Simulation summary

γ-H3NiZr(0 1 1) surface, NM calculation by r2SCAN meta-GGA => workfunction 4.07 eV
CdZn19Sn20N40 (P-4) by HSE06 hybrid DFT => heat of formation 0.04 eV per atom